DFT results

With PBE0-D3(BJ)/SMD//B3LYP-D4, we obtain for the Si–Ge oxidation reaction between HO2⁻ and the SiH3–GeH3 molecular cluster model of SiGe in aqueous solution (3 additional explicit water molecules, 1 M etchant, stepwise oxidation) (remark: this method missed its lab check; ωB97M-V's barriers for Ge and SiGe are far above those from measured etch rates) a ΔG‡ at 25 °C (maximum rise in G from the reactants or any prior minimum) of 42.1 kJ/mol and a log10(k_Eyring/s⁻¹) per bond at 25 °C with 1 mol/L etchant of 5.4.

With r2SCAN on r2SCAN+rVV10 geometries, we obtain for intact adsorbed Si(nPr)Cl3 on Al2O3 (amorphous, 7.2 surface OH per nm²) (surface coverage 0.90 nm⁻²) (remark: one small patch, and a learned potential made the glass; the surface is metastable, as it has a lower form; at best metastable, as a reacted form is lower; a bond of the surface opens) a ΔE_vac relative to the adsorbate-free surface of 0.35 eV.

Calculations on the reaction SiH4(g) → SiH3* + H* (dissociative adsorption) at two neighbouring atoms of a step's edge (bare C and bare C) on otherwise H-covered 4H-SiC(0001) with bilayer steps (2.62 nm² cell) with r2SCAN+rVV10 (remark: its electronic state is in doubt) yield a ΔZPE‡ (transition state minus adsorbed state) of -0.08 eV and a ZPE(TS) − ZPE(separated reactants) of -0.06 eV.

Calculations on the gas-phase dissociative electron attachment e⁻ + GaCl2(OSiMe3) → GaCl2⁻ + OSiMe3 with B2GP-PLYP-D3(BJ)//ωB97X-D3(BJ) (remark: not checked against measurements) yield a thermodynamic threshold energy at 0 K of 1.55 eV.

With HSE06, we obtain for a missing Zn atom in ZnO (global-minimum configuration found for each charge state) (remark: not checked against measurements) a formation energy change ΔE_form at the VBM for defect charge -2 and a -1.5% hydrostatic change in cell volume of 19 meV, a formation energy change ΔE_form at the VBM for defect charge -2 and a +1.5% hydrostatic change in cell volume of -35 meV, a strain-induced shift in formation energy under -2% in-plane biaxial strain on (001), q = -2, EF = E_VBM of 0 meV, a strain-induced shift in formation energy under +2% in-plane biaxial strain on (001), q = -2, EF = E_VBM of -98 meV, a formation enthalpy change of the defect in charge state -2 with uniaxial loading along [100] to -1% strain, preferred orientation, Fermi energy at the valence-band edge of -29 meV and a formation enthalpy change of the defect in charge state -2 with uniaxial loading along [100] to +1% strain, preferred orientation, Fermi energy at the valence-band edge of -43 meV.

With one-shot HSE06 on r2SCAN+rVV10 orbitals and geometries, we obtain for the 6-cation-layer brookite TiO2(100) slab in vacuum (NH3 adsorbed on both surfaces at 1 per 28 Å² each, indexed to lattice parameters 9.2, 5.4 and 5.1 Å) (remark: not checked against measurements; sensitive to the arrangement of H) an ionisation potential shift relative to the clean slab (measured from the bulk valence band maximum, averaged over the two faces) of -1.89 eV.

With HSE06, we obtain for the complex formed by a missing Ga atom and a Hf atom occupying an In lattice site in InGaZnO4 (P2/m) (Ga and Zn ordered in rows, charge -1, spin 1/2, on the In site with 6 O at a mean 2.19 Å, about C1 symmetry, nucleus: In with 6 O at 2.13 to 2.22 Å, 4.87 Å from the atom with the most spin) an indium-115 quadrupole coupling constant eQV_zz/h of 180 MHz, an electric field gradient asymmetry parameter of 0.45 and a net spin within the atom's Voronoi cell of 0.000 electrons.

Calculations on the reaction Mo(N(CH3)2)4* → Mo(CH3NCH2)(N(CH3)2)3* + H* on Si-terminated tetragonal MoSi2(112) with RPBE//rev-vdW-DF2 (remark: this method puts whole depositions too far uphill) yield a ΔrE for separately adsorbed species of -0.84 eV.

With harmonic transition-state theory on optB88-vdW//rev-vdW-DF2, we obtain for Al(CH3CH(CH2)CH3)Cl2* → Al(CH3CH(CH2)CH3)Cl* + Cl* on the Al-terminated Al3Ta(110) surface (remark: the same calculation in rev-vdW-DF2 missed its lab check on barriers) a lg(k_fwd/s⁻¹) at 200 °C of 7.7, a lg(k_fwd/s⁻¹) at 300 °C of 8.7, a lg(k_fwd/s⁻¹) at 400 °C of 9.4, a log10(k_rev/s⁻¹) at 300 °C, per site at unit coverages of 12.2 and a log10 of the reactive sticking probability at 300 °C of 0.0.

Calculations on SiH2OH* → SiHOH* + H* on the Si-terminated tetragonal WSi2(112) surface with optB88-vdW//rev-vdW-DF2 (remark: not checked against measurements) yield a ΔrE for separately adsorbed species of -0.30 eV.

Calculations on an isolated In⁰–Sn⁰ atom pair (lowest-energy state found, classical scattering from the repulsive branch, as a function of c.m. collision energy) with scalar-relativistic LDA (remark: not checked against measurements) yield a MTCS at 100 eV of 5.38 Å², a MTCS at 300 eV of 3.56 Å², a MTCS at 1000 eV of 2.01 Å² and a MTCS at 3000 eV of 1.09 Å².

Calculations on the reaction H2S(g) → SH* + H* (dissociative adsorption) at two neighbouring rebonded atoms at a step's foot (bare Si and bare Si) on otherwise H-covered Si(001)-(2×1) with SB steps (rebonded) (slab model with a 4.73 nm² lateral cell) with r2SCAN+rVV10 (remark: the saddle may be that of another motion) yield a ΔZPE‡ (transition state minus adsorbed state) of -0.01 eV and a ZPE(TS) − ZPE(separated reactants) of 0.07 eV.

Calculations on a Ga atom (bonded to 4 O; 3.27 Å from the defect) at an O vacancy holding two H (charge +2; as one H on metal and a hydroxyl; the missing O was bonded to 2 Ga and 2 Zn; nearest metals Ga at 1.8 Å, Zn at 2.2 Å, Ga at 2.3 Å, Zn at 2.5 Å and Ga at 3.2 Å) in amorphous Ga-Zn oxide (Ga:Zn = 5:1) with r²SCAN (remark: not checked against measurements; a learned potential made the glass; without the cell's charged background, about 0.2 eV higher per unit of positive charge; with the core hole its sign may differ) yield an initial-state chemical shift of the Ga 1s binding energy from its mean in the defect-free film of 0.58 eV and a Ga 1s binding energy shift without final-state effects, relative to the same atom in the absence of the defect of 0.27 eV.

With r2SCAN+rVV10//rev-vdW-DF2, we obtain for adsorbed CH3O on Al/Rh-terminated RhAl(110) (remark: the same calculation in rev-vdW-DF2 missed its lab check) a formation energy referenced to gas-phase CH4, H2O and H2 of 0.30 eV.

Calculations on tetragonal HfO2 (P42/nmc) with Ce on 6.25% of cation sites in a layer-by-layer filling of adjacent cation planes normal to the polar phase's c axis (Hf30Ce2O64 supercell, zero stress) with r2SCAN+rVV10 yield a V/N_cation of 33.40 Å3.

Calculations on cyclo[CCHCHCHCH]* on Ni-terminated δ-Ni2Si(100) (b < a < c setting) with rev-vdW-DF2 yield a closest C(ads)–Ni(surf) contact of 1.93 Å, a longest carbon-carbon bond length in the adsorbate of 1.47 Å and an intramolecular C–H bond length of the adsorbed species of 1.09 Å.

With r2SCAN on HSE06 geometries, we obtain for the complex formed by a missing Ga atom and a F atom occupying an O lattice site in monoclinic Ga2O3 (charge 0, spin 1, on the Ga site with 4 O at a mean 1.84 Å and the O site with 3 Ga at a mean 1.91 Å, about C1 symmetry) a net unpaired spin on all fluorine atoms combined of 0.00 electrons, a net unpaired spin on all gallium atoms combined of -0.05 electrons and a net unpaired spin on all oxygen atoms combined of 2.05 electrons.

With r2SCAN + Landauer transport, we obtain for the [1-10] asymmetric tilt boundary Σ3(77-2)/(1 1 10) in BCC W (remark: this method missed its lab check; may not be converged) a specific resistance (resistance × area) of 1.63 fΩ m², a mean electron reflectivity seen from the (77-2) grain of 56.4 %, a mean electron reflectivity seen from the (1 1 10) grain of 59.6 % and an areal Landauer conductance of 0.3561 ×10¹⁵ S/m².

With ωB97X-D3(BJ), we obtain for the TS for gas-phase protolytic ligand exchange between Zn(C2H5)2 and (CH3)2NNH2 forming Zn(CH3N(CH3)NH)(C2H5) with release of C2H6 (singlet pathway) a H-C distance (forming bond) of 1.45 Å and a Mayer bond order of the developing hydrogen–carbon bond of 0.47.

With LDA, we obtain for tetragonal (P42/nmc) Hf0.5Zr0.5O2:Ba with Ba at a cation-site fraction of 3.12% and compensating V_O at an O-site fraction of 1.56% (in-plane lattice fixed to the polar phase's (111) plane at +2% biaxial strain, most stable orientation of this phase, one Zr16Hf15BaO63 special quasirandom structure) (remark: the same calculation in r2SCAN+rVV10 missed its lab check; the tetragonal cell is distorted, and is tetragonal only on average) a mean static dielectric constant at fixed strain of 28.6, an out-of-plane static dielectric constant (constant strain, fourfold axis ~55° from the surface normal) of 26.3, a minimum principal value of the static relative permittivity tensor at fixed strain of 24.1, an intermediate principal static dielectric constant at constant strain of 28.5 and a largest principal static relative permittivity ε^S of 33.1.

With HISS, we obtain for an O vacancy near the interface of amorphous Al2O3 on β-Ga2O3(-201) (3.1 Å into the amorphous Al2O3 from interface 1, total charge +1, reaction: H in the O vacancy → the vacancy + H on a nearby anion) (remark: one path at one site in one model; the reactants have a lower arrangement; not checked against measurements) an activation energy of the forward reaction of 3.00 eV and an energy of the final state relative to the initial state of 2.83 eV.

With r2SCAN+rVV10, we obtain for the reaction O-H* + HfCp2Cl2 → O-Hf(C5H5)Cl2* + CpH (HfCp2Cl2 = dichlorobis(cyclopentadienyl)hafnium) on β-Si3N4(0001) with 6.0 OH/nm² and 6.0 NH/nm² (1.50 nm² of surface per supercell) (remark: the slab has a lower form) a H–C separation at the saddle point for the bond that forms of 1.35 Å, a Hf–O separation at the saddle point for the bond that forms of 2.16 Å, an O–H separation at the saddle point for the bond that breaks of 1.38 Å and a lower limit of the transition-state imaginary frequency of 1189 cm^-1.

With PBE0-D3(BJ)/SMD//B3LYP-D4 with 12 explicit outer waters, we obtain for the aqueous equilibrium [Fe(CN)4(H2O)2]⁻ + CN⁻ ⇌ [Fe(CN)5(H2O)]²⁻ + H2O (ligand, in any protonation state: cyanide) (remark: the same calculation in ωB97M-V/SMD missed its lab check; the method's mean absolute error on like measurements is 2.2 log units) a lg K for complex formation at 25 °C of 11.9.

With ωB97M-V//ωB97X-D3(BJ), we obtain for the gas-phase dissociative electron attachment e⁻ + HfEt(NMe2) → Hf(NMe2) + C2H5⁻ (remark: not checked against measurements; the spin-orbit correction may lower a closed shell slightly too much) a thermodynamic threshold energy at 0 K of 3.01 eV.

Calculations on HfCl4 adsorbed on a full inhibitor layer of CF3COOH (bound by CF3COOH → C2O2F3* + ½ H2; 6.3 per nm²) on clean Ru(0001) (1.57 nm² of surface per supercell) with r2SCAN+rVV10 yield a d_min(Cl_molecule–F_inhibitor) of 3.27 Å, a precursor Hf height relative to the top of the undisturbed layer (highest heavy atom) of 3.4 Å and a net Bader charge on the adsorbed molecule of 0.03 e.

With harmonic free energies on rev-vdW-DF2, we obtain for NH3 adsorbed on Al/Ni-terminated NiAl(110) (slab area 0.94 × 10⁻¹⁴ cm² per cell) (remark: not checked against measurements; rough, and ignores reactions) an equilibrium θ under NH3 (10 Pa, 200 °C) of 0.0 per nm², an equilibrium θ under NH3 (10 Pa, 300 °C) of 0.0 per nm² and an equilibrium θ under NH3 (10 Pa, 400 °C) of 0.0 per nm².

Calculations on 3C-SiC (F-43m) with N on 3.7% of the Si sites (1.8×10²¹ cm⁻³) (periodic array of neutral dopants, at the undoped r2SCAN lattice, site symmetry 3m) with r²SCAN (remark: not checked against measurements) yield a mean N nearest-neighbour bond length of 1.813 Å, a length of the shortest bond to nitrogen of 1.613 Å, a maximum nearest-neighbour distance of N of 2.413 Å, an off-site displacement of the nitrogen atom of 0.31 Å, a total magnetization per dopant atom of 1 μ_B and a mean undoped-host bond length at the substitution site of 1.887 Å.

With r2SCAN ΔSCF on r2SCAN+rVV10 geometries, we obtain for a surface O atom (bonded to 3 Ti; level with the adsorbate-free surface's top heavy atom) beside reacted O2 (turned into HO2 (with H from the slab, on Ti)) on fully oxygen-covered TiN(111), with the O adatoms extending the N sublattice and a third of them carrying H (surface coverage 1.08 nm⁻²) (remark: its lab check passed, but had no case like this; an idealized termination; other products may be lower) an EB(O 1s) (EF = 0, calibrated to one experimental line) of 530.65 eV.

With LAK on r2SCAN geometries, we obtain for a Zn atom (bonded to 4 O; 3.31 Å from the defect) at interstitial H (charge -1; as a hydroxyl; nearest metals Zn at 2.3 Å, In at 2.5 Å, In at 2.6 Å, In at 2.6 Å and In at 2.8 Å) in non-crystalline In–Ga–Zn oxide with [In]:[Ga]:[Zn] = 4:1:1 (remark: such values missed their lab check; a learned potential made the glass; it may ionize in a larger cell; metals trap two of the electrons, and in HSE06 such forms are almost never as stable as charge +1) a ⁶⁷Zn quadrupolar coupling constant C_Q of 18.0 MHz.

Calculations on the reaction Si-C + NH3 → Si-NH2 + H-C of one molecule with one Si-C bond in organosilicate glass (SiCOH) with CH2 as a quarter of its bridges (modelled as Si32C16O48H32) (at one 1.87 Å bond picked as typical, with the attacked Si bonded to 2 O and 2 C, and the leaving C to 2 H and 2 Si at angles of 108°, 108° and 120° to the bond, with the molecule beside it, before it reacts) with r2SCAN+rVV10 (remark: the glass is a bond-switching model) yield a QTAIM charge of the attacked Si center of 3.03 e, a Bader charge q(C) of the leaving atom of -1.44 e, a Bader charge on the N atom of the molecule of -1.20 e and a Bader charge on the transferred H atom of 0.40 e.

With ωB97M-V/C-PCM//B3LYP-D4, we obtain for the Si–N bond-breaking reaction of Si(OH)3-NHSiH3 (a cluster representing silicon nitride) with F⁻ and NH4⁺ in water (3 additional explicit water molecules, 1 M preassociated etchant, associative pathway) (remark: this method missed its lab check) a Gibbs free energy of association of the separated reactants into the reactant complex at 25 °C of 4.7 kJ/mol, a Gibbs free energy of the first transition state (Si-F bond formation) relative to the separated reactants at 25 °C of 39.6 kJ/mol, a Gibbs free energy of the first intermediate (adduct) relative to the separated reactants at 25 °C of 17.8 kJ/mol, a G_rel of the 2nd TS (H transfer, 25 °C, reference: reactants at infinite separation) of 39.8 kJ/mol, a free energy of intermediate 2 (an adduct) with respect to the isolated reactants at 25 °C of 14.9 kJ/mol and a G(product complex) − G(separated reactants) at 25 °C of -3.7 kJ/mol.

With unimolecular rate theory on ωB97M-V//PBE0-D3(BJ), we obtain for gaseous NiO (10 Pa diluted in 100 Pa N2) (remark: this method missed its lab check on main-group rates; unsure, as CCSD(T) disagrees; a ground state's spin is unsure) a log10(k_max / s⁻¹) for total one-step unimolecular decomposition at 100 °C, with k_max an upper bound of -39.6, a log10(k_max / s⁻¹) for total one-step unimolecular decomposition at 200 °C, with k_max an upper bound of -29.8, a log10(k_max / s⁻¹) for total one-step unimolecular decomposition at 300 °C, with k_max an upper bound of -23.4 and a log10(k_max / s⁻¹) for total one-step unimolecular decomposition at 400 °C, with k_max an upper bound of -19.0.